First-principles data

Sn2Pt3S5Se5 (P3m1), at 4 GPa / r²SCAN+D3(BJ) / change in volume -9.154 %
trigonal Sc3TeS2 (P-3m1, #164), at 3 GPa / r²SCAN+D3(BJ) / change in volume -4.640 %
rhombohedral Pb5SnZnSe7 (R3m, #160), at 6 GPa / r²SCAN / change in volume -9.729 %
monoclinic C8H7NO2 (P2_1, #4), at 0.5 GPa / r²SCAN+D3(BJ) / change in volume -5.866 %
rhombohedral COS (R3m, #160), at 1 GPa / HSE06+D3 / change in volume -12.76 %
trigonal Zr2VS4Se2 (P3m1, #156), at 4 GPa / r²SCAN+D3(BJ) / change in volume -8.711 %
Sr4Zn8SnGeSi6 (I-42m), at 7.5 GPa / r²SCAN / change in volume -8.637 %
PdNi2Si2 (I4/mmm), at 4 GPa / r²SCAN / change in volume -2.289 %
rhombohedral Ta2Co3NiSi6 (R3m, #160), at 6 GPa / r²SCAN / change in volume -2.942 %
MoSiO2 (P3m1), at 4 GPa / r²SCAN+rVV10 / change in volume -3.370 %
hexagonal HfMo6P4 (P-6m2, #187), at 3 GPa / r²SCAN / change in volume -1.219 %
Ti5WCo4 (P4/mmm), at 5 GPa / r²SCAN / change in volume -2.448 %